the surface reaction HCOOH_ads → CHOH_ads + O_ads on single-crystal Rh(100) was studied in harmonic transition-state theory on RPBE//rev-vdW-DF2, where its log10 of the forward rate coefficient in s⁻¹ at 200 °C equals -0.1, its log10 of the forward rate coefficient in s⁻¹ at 300 °C equals 1.9, its log10 of the forward rate coefficient in s⁻¹ at 400 °C equals 3.4, its log10 of the reverse rate constant in s⁻¹ at 300 °C, per site at unit coverages equals 5.1 and its log10 of the reactive uptake coefficient per gas-surface collision at T = 300 °C equals -13.0.
Within harmonic transition-state theory on optB88-vdW//rev-vdW-DF2, the reaction Ru(CO)4* + O* → Ru(CO)3* + CO2* on Ru(0001) precovered with 5.0 O per nm² (simulation cell of 1.59 nm² in the surface plane) (remark: the same calculation in rev-vdW-DF2 missed its lab check on clean surfaces' barriers; a ligand is bound by another atom than usual; the barrier may be too low, as DFT didn't follow the whole path; DFT didn't follow the whole path; may be too fast, as any rise to the separated fragments isn't counted) is found to have a base-10 logarithm of the per-site forward rate constant in s⁻¹ at 200 °C and unit coverages of -3.7, a base-10 logarithm of the per-site forward rate constant in s⁻¹ at 300 °C and unit coverages of -0.6 and a base-10 logarithm of the per-site forward rate constant in s⁻¹ at 400 °C and unit coverages of 1.6.
Within harmonic transition-state theory on rev-vdW-DF2, the reaction Ni(dmap)2* → Ni(CH3N(CH3)CH2C(CH3)O)(dmap)* + H* on Ni/Si-terminated NiSi(111) (dmap: 1-dimethylamino-2-propoxide) (remark: this method missed its lab check on barriers) is found to have a log10 of the forward rate coefficient in s⁻¹ at 200 °C of -5.7, a log10 of the forward rate coefficient in s⁻¹ at 300 °C of -2.5, a log10 of the forward rate coefficient in s⁻¹ at 400 °C of -0.2 and a log10 of the reverse rate constant in s⁻¹ at 300 °C, per site at unit coverages of 2.0.
Within harmonic transition-state theory on optB88-vdW//rev-vdW-DF2, the reaction Mo(CH2CHCH2)Cp(CO)2* → Mo(cyclo[CCHCHCHCH])(CH2CHCH2)(CO)2* + H* on Mo(110) precovered with 9.1 CO per nm² (simulation cell of 1.75 nm² in the surface plane) (remark: the same calculation in rev-vdW-DF2 missed its lab check on clean surfaces' barriers; the barrier may be far too high, as the path may not begin at the reactant's lowest pose; may be too fast, as any rise to the separated fragments isn't counted) is found to have a log10 of the forward rate coefficient in s⁻¹ at 200 °C of -11.3, a log10 of the forward rate coefficient in s⁻¹ at 300 °C of -6.9 and a log10 of the forward rate coefficient in s⁻¹ at 400 °C of -3.8.
Within harmonic transition-state theory on optB88-vdW//rev-vdW-DF2, the reaction Co(iPr-dad)2* → Co(CH3CH(CH3)NCHCNCH(CH3)CH3)(iPr-dad)* + H* on Co/Si-terminated CoSi(100) precovered with 20.5 Co per nm² (1.56 nm² cell, iPr-dad: 1,4-diisopropyl-1,4-diazabutadiene) (remark: the same calculation in rev-vdW-DF2 missed its lab check on clean surfaces' barriers; the surface itself rearranges; DFT didn't follow the whole path; may be too fast, as any rise to the separated fragments isn't counted) is found to have a log10 of the forward rate coefficient in s⁻¹ at 200 °C of 6.9, a log10 of the forward rate coefficient in s⁻¹ at 300 °C of 8.0 and a log10 of the forward rate coefficient in s⁻¹ at 400 °C of 8.7.
the reaction Ir(EtCp)(chd)* → Ir(chd)* + (EtCp)* on Ir(211) precovered with 7.7 NH per nm² (1.82 nm² cell, chd: 1,3-cyclohexadiene) was studied in harmonic transition-state theory on RPBE//rev-vdW-DF2 (remark: an adsorbate's ring lies on the surface, and has nearly left its metal; may be too fast, as any rise to the separated fragments isn't counted; the reactant is unbound in this method, so this means little), where its log10 of the forward rate coefficient in s⁻¹ at 200 °C equals 9.4, its log10 of the forward rate coefficient in s⁻¹ at 300 °C equals 10.1 and its log10 of the forward rate coefficient in s⁻¹ at 400 °C equals 10.6.
Within harmonic transition-state theory on RPBE//rev-vdW-DF2, the dissociation of adsorbed SiH3Cl into adsorbed SiH2Cl and H on Mo-covered, Si-terminated tetragonal MoSi2(112) (19.4 Mo nm⁻²) (simulation cell of 1.24 nm² in the surface plane) (remark: an adsorbed state may be short-lived; it may split as it lands; the path may rise further; only an estimate, as no saddle converged) is found to have a log10 of the forward rate coefficient in s⁻¹ at 200 °C of 10.1, a log10 of the forward rate coefficient in s⁻¹ at 300 °C of 10.5 and a log10 of the forward rate coefficient in s⁻¹ at 400 °C of 10.8.
Within harmonic transition-state theory on optB88-vdW//rev-vdW-DF2, the reaction Cu(acac)* + H* → Cu* + Hacac* on Al/Cu-terminated θ-CuAl2(101) (Hacac: acetylacetone (enol), acac: acetylacetonate) (remark: the same calculation in rev-vdW-DF2 missed its lab check on barriers; the surface itself rearranges; a lower path, on which other bonds change too, may exist; an earlier saddle may be higher) is found to have a base-10 logarithm of the per-site forward rate constant in s⁻¹ at 200 °C and unit coverages of -4.5, a base-10 logarithm of the per-site forward rate constant in s⁻¹ at 300 °C and unit coverages of -1.4, a base-10 logarithm of the per-site forward rate constant in s⁻¹ at 400 °C and unit coverages of 0.7 and a log10 of the reverse rate constant in s⁻¹ at 300 °C, per site at unit coverages of 6.7.
Within harmonic transition-state theory on optB88-vdW//rev-vdW-DF2, the reaction Al(CH3)(Cp)* → Al(Cp)* + CH3* on Al-terminated Ni2Al3(10-11) (remark: the same calculation in rev-vdW-DF2 missed its lab check on barriers; the barrier may be too low, as DFT didn't follow the whole path) is found to have a log10 of the forward rate coefficient in s⁻¹ at 200 °C of 9.5, a log10 of the forward rate coefficient in s⁻¹ at 300 °C of 10.4, a log10 of the forward rate coefficient in s⁻¹ at 400 °C of 11.0 and a log10 of the reverse rate constant in s⁻¹ at 300 °C, per site at unit coverages of 5.7.
the reaction Al(dmap)Cl* → Al(dmap)* + Cl* on Al-terminated NiAl(100) (dmap: 1-dimethylamino-2-propoxide) was studied in harmonic transition-state theory on optB88-vdW//rev-vdW-DF2 (remark: the same calculation in rev-vdW-DF2 missed its lab check on barriers), where its log10 of the forward rate coefficient in s⁻¹ at 200 °C equals 11.7, its log10 of the forward rate coefficient in s⁻¹ at 300 °C equals 11.8, its log10 of the forward rate coefficient in s⁻¹ at 400 °C equals 12.0 and its log10 of the reverse rate constant in s⁻¹ at 300 °C, per site at unit coverages equals 10.3.
Within harmonic transition-state theory on rev-vdW-DF2, the reaction Co(iPr-dad)2* → Co(CH3CH(CH3)NCHCNCH(CH3)CH3)(iPr-dad)* + H* on Si-terminated CoSi2(111) precovered with 6.1 H per nm² (1.49 nm² cell, iPr-dad: 1,4-diisopropyl-1,4-diazabutadiene) (remark: this method missed its lab check on clean surfaces' barriers; may be too fast, as any rise to the separated fragments isn't counted) is found to have a log10 of the forward rate coefficient in s⁻¹ at 200 °C of 2.0, a log10 of the forward rate coefficient in s⁻¹ at 300 °C of 3.8 and a log10 of the forward rate coefficient in s⁻¹ at 400 °C of 5.1.
Ni(CO)4(ads) → Ni(CO)3(ads) + CO(ads) on NiSi2(111) (Si termination, H precoverage 5.2 nm⁻²) (simulation cell of 1.15 nm² in the surface plane) was studied in harmonic transition-state theory on RPBE//rev-vdW-DF2 (remark: an adsorbed state may be short-lived; may be too fast, as any rise to the separated fragments isn't counted; the reactant is unbound in this method, so this means little), where its log10 of the forward rate coefficient in s⁻¹ at 200 °C equals 1.8, its log10 of the forward rate coefficient in s⁻¹ at 300 °C equals 3.5 and its log10 of the forward rate coefficient in s⁻¹ at 400 °C equals 4.7.